Computed values

1. initially bare monoclinic WO3(001), after adsorbing 1.8 HCl per nm², 1.08 nm² cell: r2SCAN+rVV10 ΔV_vac relative to the unmodified surface, referenced to the bulk-like potential in the slab interior 0.04 eV
2. OH-terminated Si(111) (one OH per top Si) with 2.6 OH per nm² replaced by Cl, cell area 1.15 nm²: RPBE//r2SCAN+rVV10 (remark: r2SCAN+rVV10 missed its lab check on level shifts) ΔV_vac relative to the unmodified surface, referenced to the bulk-like potential in the slab interior 0.65 eV
3. hexagonal La2O3(0001), originally bare, after O-to-Cl substitution of 1.7 O per nm² at 2 Cl per replaced O, cell area 1.20 nm²: HSE06//r2SCAN+rVV10 ΔV_vac relative to the unmodified surface, referenced to the bulk-like potential in the slab interior 1.25 eV
4. Br-covered buckled-dimer Si0.5Ge0.5(100)-p(2×2) (8.2 Br per nm², starting from the bare surface), cell area 1.23 nm²: RPBE//r2SCAN+rVV10 (remark: a rebuilt layer, which a real surface needn't reach; one random arrangement of the alloy; r2SCAN+rVV10 missed its lab check on level shifts) ΔV_vac relative to the unmodified surface, referenced to the bulk-like potential in the slab interior 0.31 eV
5. initially adsorbate-free anatase TiO2(001) with 3.1 O per nm² swapped for S, cell area 1.28 nm²: r2SCAN+rVV10 (remark: the starting surface has a lower form) ΔV_vac relative to the unmodified surface, referenced to the bulk-like potential in the slab interior 1.11 eV
6. initially bare tetragonal SrTiO3(001), SrO-ended, after adsorbing 7.4 HBr per nm², 1.21 nm² cell: RPBE//r2SCAN+rVV10 (remark: a rebuilt layer, which a real surface needn't reach) ΔV_vac relative to the unmodified surface, referenced to the bulk-like potential in the slab interior 3.80 eV
7. α-MoO3(010) (initially bare) after replacement of 5.4 O/nm² with 2 Cl per O, cell area 1.29 nm²: HSE06//r2SCAN+rVV10 (remark: a rebuilt layer, which a real surface needn't reach; the slab may be too thin) ΔV_vac relative to the unmodified surface, referenced to the bulk-like potential in the slab interior -1.16 eV
8. germanium (110) surface, fully hydrogen-terminated with one H per top Ge atom, after adsorbing 2.9 HCl per nm², cell area 1.36 nm²: r2SCAN+rVV10 (remark: a rebuilt layer, which a real surface needn't reach; this method missed its lab check on level shifts) ΔV_vac relative to the unmodified surface, referenced to the bulk-like potential in the slab interior 0.74 eV
9. m-ZrO2(001) with 7.5 bridging OH nm⁻², after Cl substitution of 7.5 OH nm⁻², cell area 1.07 nm²: r2SCAN+rVV10 ΔV_vac relative to the unmodified surface, referenced to the bulk-like potential in the slab interior 1.01 eV
10. initially bare wurtzite ZnO(10-10), after adsorbing 11.9 H per nm², 1.34 nm² cell: HSE06//r2SCAN+rVV10 (remark: a rebuilt layer, which a real surface needn't reach) ΔV_vac relative to the unmodified surface, referenced to the bulk-like potential in the slab interior -1.07 eV
11. GaN(10-10) with one F on each top Ga and one H on each top N, after 2.0 N per nm² are each replaced by 3 F, cell area 0.99 nm²: rev-vdW-DF2//r2SCAN+rVV10 (remark: a rebuilt layer, which a real surface needn't reach) ΔV_vac relative to the unmodified surface, referenced to the bulk-like potential in the slab interior 0.81 eV
12. AlN(0001), with OH on three in four of the top Al atoms and H2O on the rest, after adsorbing 8.0 HCl per nm², 1.00 nm² cell: HSE06//r2SCAN+rVV10 (remark: a rebuilt layer, which a real surface needn't reach; the polar slab has an unscreened field; the starting surface has a lower form) ΔV_vac relative to the unmodified surface, referenced to the bulk-like potential in the slab interior 1.54 eV